DFT results

Q: What does HISS give for an H2O impurity (one molecule, intact or as two OH) in amorphous InGaZnO4 from a 3 K/ps quench (at a site beside a void where it rests at charge 0 as a whole molecule, with O bonded to Zn at 2.08 Å) (remark: a learned potential made the glass; not checked against measurements, and a related check on crystals missed; one site in one model)?
A: The E_2OH − E_molecule is 0.27 eV.